Calculated properties

a free-standing (001) film of 6 cation layers cut from antipolar orthorhombic (Pbca) ZrO2, indexed on a 10.1 × 5.3 × 5.1 Å cell, bare, doped with 2 Y for Zr and 1 O vacancy per 53 Å² cell, dopants in the second cation layer | LDA on r2SCAN+rVV10 geometries (remark: not checked against measurements) | solution energy relative to bixbyite Y2O3 and monoclinic ZrO2: -0.287 eV per Y | Δ(E_vac,near − E_vac,far) on doping (faces near to and far from the dopants): 1.02 eV